{"formula": "BaScPd2Ga2", "sg": "P-3m1", "xc": "SCAN+rVV10", "formation energy [eV/atom]": -0.87}
{"formula": "VWSe3Te", "sg": "P3m1", "xc": "HSE06+D3(BJ)", "formation energy [eV/atom]": -0.61}
{"formula": "SnZrO4", "sg": "Pc", "xc": "DFT-LDA", "remark": "doubtful: it includes the strain energy of another functional's geometry", "formation energy [eV/atom]": -3.01}
{"formula": "CuNiGe3O8", "sg": "Cm", "xc": "DFT (PBEsol)", "formation energy [eV/atom]": -1.32}
{"formula": "ordered HfS1.75Te0.25", "sg": "Pm", "xc": "r2SCAN+D3(BJ)", "formation energy [eV/atom]": -1.77}
{"formula": "SnSc2Se", "sg": "R-3m", "xc": "r2SCAN meta-GGA", "remark": "doubtful: it relaxed to a cell whose proportions differ from the given one's by over 8%", "formation energy [eV/atom]": -1.24}
{"formula": "B2AsP", "sg": "Cm", "xc": "RPA@r2SCAN", "formation energy [eV/atom]": -0.31}
{"formula": "InPt2Mg", "sg": "P4/mmm", "xc": "DFT (PBEsol)", "formation energy [eV/atom]": -0.67}
{"formula": "ZrIn3Sc3Se8", "sg": "R-3m", "xc": "r2SCAN meta-GGA", "formation energy [eV/atom]": -1.42}
{"formula": "Cs2SeF4Cl2", "sg": "I4/m", "xc": "SG4", "remark": "doubtful: it includes the strain energy of another functional's geometry", "formation energy [eV/atom]": -1.89}
{"formula": "Ga2GeSb2Te7", "sg": "P-3m1", "xc": "rVV10", "formation energy [eV/atom]": -0.12}
{"formula": "CaLa", "sg": "P4/nmm", "xc": "DFT-LDA", "formation energy [eV/atom]": 0.03}